When a single Zr adatom on bare α-quartz SiO2(0001), closed by siloxane bridges is calculated with transition-state theory on r²SCAN+rVV10 (remark: this method missed its lab check on barriers; the search for paths was incomplete; only a scale, as the barrier is under 3 kT), the per-path rate constant for hopping in the lowest-barrier direction at 250 °C is 1.7e+11 s⁻¹ and the per-path rate constant for hopping in the lowest-barrier direction at 400 °C is 3.4e+11 s⁻¹.